Calculated properties

Ga2AlPAs2 (space group P3m1), +1.2% uniaxial strain along [0001] / DFT-PBE / average transverse strain -0.209 %
Mg2ZnO3 (space group P-3m1), uniaxial [0001] strain of -0.5% / DFT-PBEsol / average transverse strain 0.107 %
SiO2 (space group P6222), -2.25% uniaxial strain along [0001] / DFT-PBE / average transverse strain 0.922 %
YGdO3 (space group P3m1), uniaxial [1-100] strain of +2% / DFT-PBEsol / average transverse strain -0.809 %
hexagonal lanthanum(III) oxide, uniaxial [0001] strain of -2% / DFT-PBE / average transverse strain 0.510 %
ordered GaTe0.5Se0.5 (space group P-3m1), uniaxial [1-100] strain of -1.5% / PBE+D3(BJ) / average transverse strain 0.341 %
21R-silicon carbide (space group R3m), uniaxial [1-100] strain of -0.75% / DFT-PBEsol / average transverse strain 0.117 %
ThCr2Si2-type BaNi2As2, uniaxial [001] strain of +1% / DFT-PBE / average transverse strain -0.349 %